First-principles data

the [Ti(C2H8O7P2)(OH)2(H2O)2]²⁺ complex in water (octahedral, singlet, ligand bound by 2 phosphoryl O, protonated at alcohol O and phosphoryl O ×4; ligand, in any protonation state: 1-hydroxyethane-1,1-diphosphonate) was studied in ωB97M-V/SMD//B3LYP-D4 with no outer waters, where its Ti partial atomic charge (IAO) equals 1.51 e, its summed intrinsic-atomic-orbital charge over the 1-hydroxyethane-1,1-diphosphonate ligand equals 0.57 e, its average IAO charge per water ligand equals 0.21 e, its average OH ligand charge (IAO) equals -0.25 e and its intrinsic atomic orbital (IAO) charge of the most positive hydrogen equals 0.460 e. Within ωB97M-V/SMD//B3LYP-D4 with no outer waters, the [Ti(NO3)(H2O)5]²⁺ complex in water (pentagonal bipyramidal, doublet, ligand bound by 2 O; ligand, in any protonation state: nitrate) is found to have a Ti partial atomic charge (IAO) of 1.47 e, an intrinsic atomic orbital (IAO) charge of the NO3 ligand of -0.57 e, an average IAO charge per water ligand of 0.22 e, an intrinsic atomic orbital (IAO) charge of the most positive hydrogen of 0.450 e and a Ti atomic spin density of 0.99.